First-principles data

compound; space group; case; method; result
orthorhombic TiMo5NiPt; No. 25; -; HSE06; formation energy -0.06 eV per atom
monoclinic Y4GaScN6; No. 12; -; r²SCAN; mean electron effective mass 0.30 electron masses
weberite-type La3NbO7; No. 62; +1.2% biaxial strain in the (100) plane; PBEsol; "lowest optical phonon at the zone centre (negative if imaginary) 44.21 cm⁻¹; mean electronic relative permittivity 5.009; long-wavelength refractive index (mean over directions) 2.238"
monoclinic ZrV3O8; No. 8; -; r²SCAN; mean distance from the V site to its first shell of neighbours 1.949 Å